Relaxed structures from a DFT study of interstitial H near the interface of amorphous SiO2 on β-Ga2O3(-201)

They can include metastable forms and reference structures, such as a clean host or a free molecule. Learned potentials proposed many of the starting structures, and made any amorphous part.

A periodic cell (Ga60HO156Si33, charge -1), relaxed in r2SCAN:
250
Lattice="10.5862 0 0 0.3246 10.5813 0 0 0 27.0751" pbc="T T T"
Ga 4.046 6.843 0.344
Ga 7.99 0.623 0.417
Ga 10.253 2.903 0.616
Ga 1.74 4.782 0.716
O 9.779 1.125 0.897
O 3.486 5.179 0.944
O 5.787 7.187 0.906
O 8.027 9.417 0.914
O 8.936 6.559 1.103
O 1.399 3.055 1.165
O 2.108 0.33 1.256
Ga 6.352 8.852 1.306
O 10.714 8.913 1.292
O 3.012 8.016 1.429
O 6.941 1.653 1.477
O 4.115 2.396 1.508
O 6.287 4.491 1.486
O 5.13 10.132 1.548
O 9.071 3.869 1.589
O 0.81 6.007 1.706
Ga 0.134 0.088 2.308
Ga 7.443 3.262 2.335
Ga 4.55 4.102 2.254
Ga 6.578 6.125 2.336
Ga 9.015 8.466 2.288
Ga 5.309 1.228 2.377
Ga 2.468 2.099 2.417
Ga 3.513 9.629 2.434
Ga 1.454 7.566 2.46
Ga 9.687 5.467 2.56
O 7.182 8.005 2.984
O 9.505 10.061 3.297
O 0.795 1.52 3.353
O 2.98 3.669 3.45
O 5.083 5.697 3.418
O 10.034 7.3 3.445
O 1.689 9.328 3.358
O 3.493 0.759 3.49
O 5.779 2.897 3.492
O 7.948 5.316 3.471
O 6.35 0.116 3.679
O 8.529 2.299 3.694
O 4.521 8.558 3.703
O 10.715 4.392 3.761
O 2.307 6.543 3.814
Ga 8.023 0.622 4.191
Ga 10.234 2.689 4.218
Ga 1.845 4.822 4.258
Ga 4.034 6.887 4.278
Ga 6.186 9.05 4.27
Ga 1.541 9.44 5.247
Ga 3.414 0.956 5.327
Ga 5.593 3.099 5.294
Ga 7.775 5.237 5.311
Ga 9.939 7.335 5.307
O 5.094 1.428 5.909
O 7.282 3.57 5.899
O 9.462 5.665 5.918
O 1.03 7.789 5.883
O 3.214 9.859 5.875
O 0.054 0.057 6.034
O 6.585 6.433 6.037
O 8.729 8.528 6.012
O 7.891 0.733 6.074
O 2.259 2.161 6.103
O 10.098 2.827 6.094
O 4.438 4.276 6.103
O 1.681 4.93 6.123
O 3.85 7.046 6.124
O 6.018 9.177 6.099
Ga 6.104 0.376 7.14
Ga 0.703 1.577 7.103
Ga 8.308 2.474 7.092
Ga 2.898 3.686 7.139
Ga 10.513 4.559 7.124
Ga 5.057 5.809 7.117
Ga 2.088 6.682 7.102
Ga 7.204 7.94 7.115
Ga 4.239 8.816 7.131
Ga 9.393 10.056 7.053
O 9.508 1.236 8.106
O 3.282 5.432 8.138
O 0.544 6.095 8.148
O 5.454 7.565 8.109
O 2.693 8.214 8.131
O 7.623 9.693 8.096
O 4.866 10.367 8.136
O 6.787 1.89 8.195
O 1.11 3.331 8.175
O 8.96 3.961 8.193
O 1.711 0.507 8.34
O 6.105 4.74 8.335
O 8.254 6.835 8.307
O 10.417 8.972 8.265
O 3.928 2.628 8.393
Ga 9.947 7.297 8.84
Ga 7.784 5.166 8.921
Ga 1.522 9.41 8.87
Ga 3.39 0.958 8.989
Ga 5.606 3.082 8.98
Ga 9.358 1.368 9.948
Ga 0.965 3.449 10.05
Ga 3.138 5.551 9.991
Ga 5.278 7.698 9.97
Ga 7.439 9.845 9.963
O 7.002 8.117 10.418
O 9.163 10.271 10.416
O 4.834 5.994 10.482
O 0.428 1.794 10.596
O 2.647 3.899 10.62
O 9.83 7.334 10.693
O 4.195 8.95 10.689
O 1.331 9.455 10.704
O 5.985 0.392 10.825
O 3.165 1.167 10.803
O 5.623 3.26 10.835
O 7.671 5.224 10.794
O 2.034 6.801 10.764
O 10.364 4.6 10.93
O 8.329 2.311 11.276
Ga 7.993 7.066 11.619
Ga 10.235 9.199 11.615
Ga 0.503 6.205 11.697
Ga 5.759 4.949 11.812
Ga 2.707 8.394 11.752
Ga 1.505 0.722 11.913
Ga 6.442 1.864 11.981
Ga 3.567 2.825 12.017
Ga 8.783 4.157 11.995
Ga 4.682 10.474 11.971
O 8.662 8.678 12.474
O 6.392 6.502 12.639
O 10.399 0.189 12.658
O 2.955 10.026 12.704
O 4.782 1.612 12.799
O 4.217 4.446 12.838
O 0.715 7.898 12.825
O 1.952 2.327 12.933
O 9 5.978 12.948
Ga 9.145 1.427 12.967
O 1.446 5.173 12.994
O 3.681 7.31 12.995
O 7.007 3.723 13.153
O 5.719 9.396 13.196
O 7.492 0.767 13.345
O 9.71 3.126 13.356
Ga 3.114 5.717 13.596
Ga 7.497 9.536 13.565
Ga 0.87 3.562 13.74
Ga 5.405 7.657 13.733
Si 8.445 6.6 14.43
Si 0.587 7.917 14.461
O 7.415 7.873 14.543
Si 7.011 3.895 14.815
O 1.709 6.884 15.006
O 9.814 7.245 15.047
O 0.891 9.403 14.967
O 7.827 5.274 15.159
O 0.76 4.232 15.438
O 4.875 7.222 15.41
O 7.663 2.566 15.486
O 5.516 4.001 15.453
O 9.271 0.433 15.576
O 3.172 5.185 15.619
Si 1.541 5.535 15.926
Si 0.492 10.486 16.097
O 1.142 1.203 16.231
O 3.242 2.813 16.335
Si 8.093 1.275 16.359
Si 4.2 4.105 16.367
O 6.86 0.317 16.795
Si 4.889 8.012 16.782
O 3.95 9.359 16.809
Si 2.126 2.051 17.235
O 6.411 8.457 17.184
O 1 6.03 17.326
O 0.503 9.654 17.465
O 8.836 1.724 17.7
O 4.513 4.555 17.888
O 4.269 7.114 17.998
Si 6.78 9.813 17.98
O 3.033 1.086 18.12
O 8.129 4.192 18.125
Si 3.837 10.151 18.237
O 1.325 3.018 18.258
O 9.146 6.523 18.538
Si 10.762 6.345 18.688
Si 8.419 2.771 18.847
Si 4.876 5.866 18.818
O 5.394 10.225 18.756
O 6.477 6.098 18.857
Si 7.963 5.525 19.04
Si 1.024 9.258 18.962
O 8.027 9.588 18.991
O 2.619 9.481 19.076
O 0.777 7.699 19.269
O 7.059 2.34 19.604
O 0.483 5.106 19.642
Si 0.61 3.498 19.656
O 9.731 2.84 19.77
O 10.571 10.073 19.9
O 4.253 5.782 20.305
Si 8.997 9.852 20.286
O 8.161 5.108 20.585
O 8.186 0.58 21.036
O 1.349 3.166 21.007
Si 7.03 1.702 21.137
H 5.033 9.763 21.17
O 8.935 8.642 21.369
O 5.627 1.217 21.611
O 3.26 1.695 21.659
O 2.871 9.899 21.767
Si 4.134 0.316 21.913
Si 7.539 4.46 21.944
Si 4.474 5.37 21.886
O 5.963 4.774 21.967
O 7.699 2.869 22.056
Si 2.449 2.952 22.158
O 3.362 4.282 22.289
O 0.576 8.577 22.799
Si 9.538 8.742 22.885
O 4.385 6.591 22.954
Si 1.937 9.492 22.972
O 8.37 5.107 23.153
O 9.122 10.193 23.52
O 1 0.253 23.643
O 4.286 0.261 23.568
O 1.648 2.79 23.593
O 8.819 7.603 23.781
O 2.908 8.864 24.129
Si 8.07 6.246 24.247
Si 5.025 6.976 24.417
Si 0.972 1.608 24.452
O 6.486 6.295 24.458
O 5.412 8.553 24.603
Si 4.253 9.672 24.582
Si 8.976 0.382 24.923
O 9.97 1.712 24.859
O 4.051 6.576 25.637
O 7.681 0.883 25.728
O 8.642 5.788 25.676
O 1.723 1.447 25.906
O 9.863 9.77 25.916
O 4.051 10.313 26.085
O 10.723 7.277 26.319
O 1.735 9.394 26.398
Si 2.282 0.137 26.688
O 10.695 4.668 26.729
Si 0.29 8.829 26.699
Si 9.74 6.061 26.793

A periodic cell (Ga60HO156Si33, charge -1), relaxed in r2SCAN:
250
Lattice="10.5862 0 0 0.3246 10.5813 0 0 0 27.0751" pbc="T T T"
Ga 4.109 6.933 0.214
Ga 7.966 0.688 0.387
Ga 6.154 9.094 0.541
Ga 10.28 2.957 0.619
Ga 1.75 4.871 0.668
O 3.504 5.274 0.779
O 9.736 1.191 0.861
O 5.757 7.348 0.949
O 7.911 9.506 0.915
O 8.934 6.63 1.045
O 1.401 3.171 1.201
O 1.923 0.494 1.27
O 2.972 8.101 1.309
O 10.683 8.968 1.275
O 6.914 1.783 1.381
O 6.272 4.636 1.448
O 4.082 2.495 1.488
O 9.07 3.946 1.52
O 5.07 10.239 1.483
O 0.794 6.074 1.645
Ga 4.554 4.2 2.209
Ga 0.109 0.157 2.312
Ga 5.301 1.299 2.295
Ga 7.426 3.391 2.293
Ga 6.553 6.288 2.334
Ga 8.878 8.532 2.278
Ga 2.453 2.192 2.449
Ga 1.417 7.646 2.395
Ga 3.514 9.673 2.368
Ga 9.667 5.54 2.516
O 7.281 7.926 3.164
O 1.677 9.388 3.316
O 9.464 10.121 3.256
O 3.45 0.818 3.449
O 0.753 1.6 3.361
O 5.769 2.973 3.438
O 2.981 3.773 3.429
O 7.933 5.284 3.419
O 5.056 5.769 3.387
O 10.03 7.356 3.39
O 6.314 0.2 3.622
O 8.499 2.367 3.641
O 10.691 4.468 3.728
O 4.478 8.632 3.665
O 2.278 6.622 3.754
Ga 7.984 0.693 4.139
Ga 6.187 9.09 4.127
Ga 10.19 2.77 4.191
Ga 1.818 4.906 4.218
Ga 4.004 6.961 4.229
Ga 5.584 3.125 5.241
Ga 9.928 7.357 5.245
Ga 1.535 9.458 5.204
Ga 3.409 0.972 5.284
Ga 7.769 5.25 5.257
O 5.081 1.459 5.873
O 7.267 3.591 5.875
O 9.447 5.695 5.889
O 1.016 7.813 5.853
O 3.197 9.887 5.852
O 0.051 0.071 6.006
O 7.882 0.756 6.032
O 6.581 6.426 6.018
O 8.745 8.541 6.001
O 6.017 9.198 6.012
O 2.255 2.175 6.077
O 10.08 2.857 6.069
O 4.43 4.287 6.076
O 1.667 4.96 6.089
O 3.836 7.066 6.085
Ga 7.195 7.957 7.037
Ga 9.391 10.069 7.007
Ga 6.098 0.376 7.071
Ga 0.697 1.591 7.057
Ga 8.292 2.49 7.059
Ga 2.889 3.701 7.093
Ga 10.498 4.583 7.09
Ga 5.052 5.82 7.067
Ga 2.076 6.705 7.066
Ga 4.243 8.83 7.07
O 9.496 1.244 8.067
O 1.097 3.342 8.143
O 3.27 5.443 8.099
O 0.535 6.111 8.124
O 5.449 7.58 8.061
O 2.695 8.227 8.101
O 7.61 9.703 8.056
O 4.864 10.375 8.094
O 6.778 1.89 8.164
O 8.949 3.975 8.166
O 1.692 0.523 8.322
O 6.08 4.752 8.319
O 8.229 6.857 8.285
O 10.404 8.994 8.255
O 3.909 2.645 8.372
Ga 9.927 7.311 8.796
Ga 1.518 9.415 8.835
Ga 3.384 0.964 8.94
Ga 5.598 3.081 8.937
Ga 7.767 5.179 8.874
Ga 9.351 1.341 9.9
Ga 3.127 5.533 9.943
Ga 5.275 7.689 9.913
Ga 7.427 9.832 9.915
Ga 0.957 3.424 10.01
O 6.99 8.109 10.409
O 9.147 10.257 10.411
O 4.815 5.994 10.454
O 0.41 1.775 10.579
O 2.631 3.89 10.6
O 9.826 7.311 10.662
O 4.198 8.922 10.676
O 1.329 9.428 10.683
O 5.986 0.366 10.818
O 3.162 1.145 10.766
O 5.607 3.239 10.808
O 7.657 5.2 10.762
O 2.038 6.773 10.752
O 10.361 4.572 10.912
O 8.321 2.284 11.238
Ga 7.988 7.034 11.582
Ga 10.231 9.164 11.585
Ga 0.502 6.173 11.66
Ga 2.709 8.364 11.726
Ga 5.739 4.934 11.751
Ga 1.504 0.685 11.874
Ga 4.684 10.445 11.938
Ga 6.433 1.846 11.967
Ga 3.565 2.79 11.969
Ga 8.776 4.125 11.958
O 8.674 8.626 12.464
O 10.403 0.146 12.641
O 6.384 6.454 12.62
O 2.956 9.996 12.677
O 4.772 1.581 12.777
O 4.22 4.41 12.811
O 0.71 7.82 12.817
Ga 9.14 1.392 12.877
O 1.954 2.29 12.902
O 8.975 5.925 12.922
O 1.427 5.142 12.993
O 3.657 7.281 13.006
O 7.019 3.629 13.146
O 5.713 9.362 13.186
O 7.505 0.727 13.335
O 9.701 3.083 13.324
Ga 7.496 9.495 13.522
Ga 3.105 5.665 13.555
Ga 0.86 3.514 13.701
Ga 5.399 7.617 13.702
Si 8.417 6.533 14.401
Si 0.572 7.815 14.448
O 7.403 7.818 14.519
Si 7.029 3.797 14.799
O 0.89 9.309 14.93
O 9.791 7.16 15.035
O 7.813 5.199 15.141
O 1.68 6.801 15.066
O 5.523 3.883 15.423
O 0.769 4.131 15.429
O 4.873 7.187 15.392
O 7.696 2.489 15.529
O 9.281 0.299 15.646
O 3.176 5.093 15.63
Si 1.54 5.427 15.946
Si 0.521 10.354 16.092
O 1.185 1.055 16.252
Si 4.215 4.006 16.338
Si 8.136 1.198 16.398
O 3.264 2.706 16.36
Si 4.909 7.954 16.768
O 6.893 0.281 16.914
O 3.962 9.293 16.865
Si 2.157 1.92 17.24
O 6.432 8.401 17.176
O 1.002 5.839 17.391
O 0.606 9.466 17.435
O 8.933 1.644 17.724
O 4.578 4.459 17.854
O 4.307 7.03 17.976
Si 6.81 9.716 18.029
O 3.068 0.991 18.177
O 1.305 2.865 18.25
O 8.103 4.044 18.227
Si 3.871 10.053 18.306
Si 4.929 5.776 18.764
O 6.527 6.037 18.843
Si 0.263 6.16 18.799
O 9.222 6.295 18.777
Si 8.47 2.626 18.9
Si 1.074 9.126 18.95
O 5.422 10.076 18.851
O 8.06 9.431 19.04
Si 7.948 5.363 19.158
O 2.658 9.39 19.183
O 0.834 7.569 19.305
O 7.111 2.076 19.607
Si 0.688 3.309 19.691
O 0.659 4.93 19.768
O 10.621 10.029 19.823
O 9.761 2.747 19.862
O 4.298 5.671 20.24
Si 9.088 9.696 20.288
O 7.941 4.874 20.7
O 1.531 2.761 20.935
O 8.149 0.329 21.137
Si 6.983 1.433 21.107
O 9.279 8.464 21.323
O 5.52 0.792 21.377
Si 4.361 5.35 21.842
O 3.398 10.097 21.993
O 7.411 2.61 22.124
Si 7.308 4.226 22.058
O 5.719 4.506 22.096
O 2.998 4.56 22.208
Si 2.318 3.111 22.306
Si 4.24 0.635 22.374
O 3.528 2.072 22.434
O 4.406 6.62 22.805
Si 9.88 8.562 22.842
O 0.963 8.727 22.826
Si 2.288 9.661 23.157
O 8.188 4.827 23.257
O 9.155 9.852 23.523
O 1.323 0.483 23.612
O 1.293 3.036 23.583
O 9.363 7.208 23.552
H 5.38 8.565 23.67
O 4.827 0.311 23.839
Si 8.227 6.188 24.141
Si 5.167 7.21 24.148
O 6.721 6.716 24.155
Si 0.728 1.744 24.388
O 3.246 9.16 24.366
O 9.718 1.561 24.45
Si 8.845 0.22 24.841
Si 4.498 10.035 25.054
O 4.337 6.8 25.471
O 8.648 5.85 25.646
O 7.582 0.769 25.656
O 5.581 9.231 25.9
O 9.814 9.773 25.931
O 1.18 1.707 25.971
O 3.455 0.515 26.064
O 10.773 7.339 26.284
O 1.678 9.607 26.344
Si 1.997 0.468 26.708
O 10.716 4.727 26.664
Si 0.296 8.887 26.711
Si 9.767 6.122 26.768

A periodic cell (Ga60HO156Si33, net moment 1 μB), relaxed in r2SCAN:
250
Lattice="10.5862 0 0 0.3246 10.5813 0 0 0 27.0751" pbc="T T T"
Ga 4.092 6.844 0.32
Ga 7.978 0.6 0.447
Ga 10.261 2.883 0.657
Ga 1.774 4.747 0.692
O 9.797 1.077 0.764
O 3.529 5.154 0.809
O 8.045 9.38 0.84
O 5.827 7.175 0.876
O 8.977 6.538 1.046
O 1.438 3.004 1.09
O 2.079 0.321 1.21
O 10.736 8.903 1.204
Ga 6.371 8.84 1.333
O 6.92 1.666 1.417
O 3.02 8.001 1.378
O 4.115 2.374 1.476
O 6.299 4.475 1.452
O 5.128 10.114 1.517
O 9.07 3.862 1.572
O 0.827 5.981 1.65
Ga 4.564 4.085 2.219
Ga 9.034 8.441 2.246
Ga 0.157 0.061 2.279
Ga 7.441 3.255 2.339
Ga 6.583 6.105 2.322
Ga 5.303 1.211 2.37
Ga 2.476 2.095 2.414
Ga 3.531 9.597 2.437
Ga 1.483 7.521 2.453
Ga 9.696 5.455 2.554
O 7.21 7.989 2.951
O 9.508 10.05 3.218
O 0.782 1.524 3.288
O 1.697 9.305 3.315
O 2.979 3.68 3.388
O 7.952 5.297 3.448
O 5.076 5.677 3.371
O 10.062 7.282 3.401
O 3.486 0.739 3.464
O 5.778 2.876 3.466
O 6.369 0.083 3.626
O 8.538 2.261 3.645
O 0.146 4.366 3.723
O 4.553 8.522 3.671
O 2.332 6.511 3.787
Ga 8.036 0.59 4.182
Ga 10.23 2.673 4.214
Ga 1.853 4.799 4.263
Ga 4.056 6.86 4.283
Ga 6.212 9.026 4.277
Ga 1.535 9.42 5.23
Ga 3.408 0.933 5.317
Ga 5.587 3.081 5.28
Ga 7.768 5.225 5.302
Ga 9.933 7.321 5.285
O 3.214 9.83 5.846
O 5.093 1.403 5.88
O 7.28 3.549 5.87
O 9.463 5.646 5.889
O 1.029 7.763 5.853
O 0.043 0.042 5.998
O 6.569 6.42 6.016
O 8.715 8.513 5.98
O 7.881 0.714 6.054
O 2.249 2.146 6.076
O 10.088 2.814 6.079
O 4.425 4.26 6.08
O 1.673 4.912 6.115
O 3.842 7.028 6.117
O 6.007 9.166 6.096
Ga 9.385 10.038 7.035
Ga 6.091 0.358 7.133
Ga 0.694 1.558 7.085
Ga 8.296 2.457 7.08
Ga 2.889 3.665 7.13
Ga 10.502 4.544 7.119
Ga 5.047 5.789 7.111
Ga 2.077 6.666 7.096
Ga 7.194 7.922 7.106
Ga 4.228 8.799 7.128
O 9.499 1.213 8.082
O 3.272 5.412 8.128
O 0.534 6.078 8.144
O 5.443 7.545 8.102
O 2.68 8.197 8.125
O 7.615 9.673 8.086
O 4.852 10.351 8.132
O 6.778 1.869 8.188
O 1.1 3.31 8.166
O 8.949 3.942 8.185
O 1.697 0.49 8.328
O 6.09 4.719 8.331
O 8.239 6.815 8.299
O 10.403 8.955 8.254
O 3.914 2.612 8.388
Ga 9.931 7.28 8.831
Ga 7.771 5.145 8.917
Ga 1.506 9.393 8.863
Ga 3.374 0.942 8.983
Ga 5.595 3.059 8.977
Ga 9.33 1.359 9.919
Ga 7.416 9.832 9.949
Ga 0.941 3.428 10.039
Ga 3.118 5.529 9.976
Ga 5.259 7.681 9.959
O 6.98 8.105 10.423
O 9.136 10.268 10.427
O 4.808 5.981 10.491
O 0.393 1.778 10.605
O 2.617 3.888 10.634
O 9.809 7.318 10.691
O 4.178 8.928 10.696
O 1.308 9.433 10.703
O 5.965 0.369 10.836
O 3.138 1.151 10.801
O 5.596 3.241 10.841
O 7.645 5.208 10.8
O 2.026 6.774 10.784
O 10.346 4.581 10.943
O 8.299 2.301 11.277
Ga 7.971 7.048 11.611
Ga 10.21 9.183 11.607
Ga 0.481 6.188 11.687
Ga 2.684 8.381 11.745
Ga 5.739 4.933 11.803
Ga 1.478 0.702 11.909
Ga 6.408 1.844 11.984
Ga 3.542 2.798 12.007
Ga 8.764 4.145 11.995
Ga 4.654 10.457 11.963
O 8.647 8.651 12.484
O 10.377 0.163 12.671
O 6.366 6.481 12.654
O 2.929 10.008 12.705
O 4.752 1.591 12.807
O 0.689 7.864 12.836
Ga 9.117 1.414 12.899
O 1.928 2.308 12.945
O 4.202 4.416 12.852
O 1.395 5.168 13.034
O 8.962 5.961 12.962
O 3.64 7.303 13.024
O 6.969 3.707 13.183
O 5.686 9.388 13.208
O 7.474 0.762 13.368
O 9.672 3.106 13.368
Ga 3.085 5.685 13.54
Ga 7.469 9.528 13.538
Ga 0.833 3.536 13.738
Ga 5.377 7.646 13.722
Si 8.399 6.594 14.427
Si 0.548 7.885 14.463
O 7.372 7.869 14.555
Si 6.98 3.892 14.828
O 0.874 9.379 14.961
O 1.657 6.874 15.075
O 9.768 7.237 15.062
O 7.786 5.274 15.188
O 4.83 7.257 15.422
O 7.651 2.578 15.535
O 5.496 3.981 15.518
O 0.746 4.183 15.467
O 9.219 0.371 15.608
O 3.139 5.165 15.673
Si 1.506 5.502 15.944
Si 0.462 10.458 16.07
O 1.101 1.179 16.261
Si 8.089 1.278 16.364
O 3.237 2.779 16.431
Si 4.167 4.097 16.402
Si 4.83 8.054 16.772
O 6.829 0.399 16.911
O 3.875 9.395 16.853
O 6.346 8.521 17.201
Si 2.07 2.035 17.264
O 0.951 5.95 17.38
O 0.484 9.611 17.447
O 8.919 1.713 17.685
O 4.465 4.569 17.939
O 4.218 7.159 18.004
Si 6.693 9.86 18.013
O 2.903 1.062 18.231
O 8.035 4.114 18.187
O 1.256 3.004 18.294
Si 3.757 10.14 18.294
Si 10.73 6.284 18.731
O 9.104 6.417 18.662
Si 8.452 2.705 18.84
Si 4.841 5.911 18.795
O 6.445 6.132 18.803
O 5.31 10.214 18.838
Si 0.973 9.225 18.928
Si 7.866 5.458 19.074
O 7.927 9.62 19.076
O 2.559 9.428 19.164
O 0.671 7.689 19.297
O 7.118 2.094 19.559
Si 0.6 3.476 19.704
O 0.49 5.087 19.75
O 9.7 2.832 19.853
O 10.533 10.122 19.856
O 4.288 5.896 20.32
Si 8.996 9.803 20.259
O 7.889 4.984 20.627
O 1.391 3.077 21.033
Si 6.94 1.563 21.071
O 8.126 0.43 21.252
O 5.524 0.845 21.317
O 9.087 8.563 21.314
O 3.321 10.277 21.708
Si 4.389 5.598 21.922
Si 7.298 4.378 22.008
O 3.557 2.307 22.077
O 7.338 2.748 22.079
Si 4.131 0.821 22.153
O 5.731 4.72 22.153
Si 2.349 3.342 22.299
O 3.031 4.801 22.332
O 0.88 8.779 22.55
H 8.527 0.042 22.61
Si 9.854 8.58 22.74
Si 2.179 9.781 22.809
O 4.519 6.885 22.895
O 1.155 0.577 23.245
O 8.274 4.943 23.155
O 9.222 10.082 23.409
O 9.287 7.374 23.607
O 4.497 0.562 23.702
O 1.51 3.075 23.684
O 3.063 9.193 24.009
Si 8.247 6.206 24.168
O 6.715 6.627 24.259
Si 0.967 1.712 24.372
Si 5.209 7.201 24.368
O 5.554 8.793 24.544
Si 4.408 9.898 24.638
O 9.956 1.613 24.695
Si 9.039 0.291 24.958
O 8.724 5.782 25.617
O 4.26 6.75 25.566
O 7.707 0.719 25.681
O 9.994 9.594 25.688
O 1.719 1.384 25.765
O 4.106 10.429 26.127
O 0.242 7.201 26.268
O 1.814 9.364 26.303
Si 2.283 0.141 26.676
O 10.72 4.611 26.688
Si 0.391 8.747 26.658
Si 9.812 6.016 26.785
